DFT results

an Au gate on a-Al2O3 was studied in r²SCAN (remark: a learned potential made the glass; this method failed a lab check: effective work function on HfO₂), where its eWF equals 5.20 eV.